Computed values

According to r2SCAN on r2SCAN+rVV10 geometries, 2H-MoSe2 (space group P63/mmc) with Zr replacing 4.17% of the Mo atoms (6.7×10²⁰ cm⁻³) (layered crystal in bulk form, neutral dopant superlattice, r2SCAN+rVV10 cell parameters of the undoped host, SOC excluded) (remark: not checked against measurements; the sampled k-points may miss some valleys) has a penetration of the Fermi level into the valence band of the impurity-free host with as many holes in a uniform negative background of 0.399 eV.
At the TASK on r2SCAN geometries level, F-43m GaSb with [Zn_Ga] = 1.1×10²¹ cm⁻³ (6.25% of Ga sites) (ordered doping with neutral centers, lattice parameters constrained to undoped r2SCAN+rVV10 values, excluding spin-orbit coupling) (remark: not checked against measurements) shows an energy difference between the valence band edge and the Fermi level (E_v − E_F) of 0.400 eV and an E_C − E_F of 1.306 eV.
According to r²SCAN, Ge (Fd-3m) doped with 0.781 at.% substitutional V (3.4×10²⁰ cm⁻³) (periodic charge-neutral doping, pristine r2SCAN lattice constants, SOC not included, using the L-valley conduction band edge) (remark: not checked against measurements) has a valence band maximum minus Fermi energy for the pristine crystal with an equal number of holes in the rigid-band picture of 0.214 eV and a g(E_F) of the undoped host in the rigid-band model at equal hole concentration of 2.6e+21 per eV per cm³.
At the TASK on r2SCAN geometries level, GaAlAs2:Si (P-4m2, [Si] = 3.4×10²⁰ cm⁻³, 1.56% of As sites) (chemically ordered alloy, periodic neutral impurities, r2SCAN lattice of the undoped host, spin-orbit coupling neglected) (remark: not checked against measurements) shows an energy difference between the valence band edge and the Fermi level (E_v − E_F) of 0.120 eV and an E_C − E_F of 2.048 eV.